Q: What does LC-ωPBE-D3(BJ)/SMD//B3LYP-D4 give for H3O⁺-mediated Ti–O bond hydrolysis in Ti(OH)3–OTi(OH)3 (TiO2 cluster model) in aqueous solution (4 extra explicit H2O, [etchant] = 1 M, hydrolysis pathway) (remark: this method missed its lab check; the metal has fewer neighbors than in many solids, so may react far more easily than its film; the metal may hold too few waters; ωB97M-V's barriers on metals are below measured ones; forms with a further bridge, which can be much lower, were left out)?
A: The Gibbs energy barrier at 25 °C (largest rise from the reactants or any minimum reached first) is 45.8 kJ/mol and the log10 of the Eyring rate per bond in s⁻¹ (25 °C, 1 mol/L of etchant) is 4.8.